cubic BN (space group F-43m, #216), Mg<sub>B</sub>–V<sub>N</sub> complex, charge +1, spin 1/2, about C3v symmetry, nucleus: B with 4 N at 1.54 to 1.61 Å, 2.37 Å from the atom with the most spin, mean of 6 alike by HSE06 hybrid DFT (remark: in a test radical the isotropic part was over 25% off the all-electron value) -> isotropic ¹¹B hyperfine coupling a 5.34 MHz, axial ¹¹B hyperfine coupling b (A∥ = a + 2b) 1.00 MHz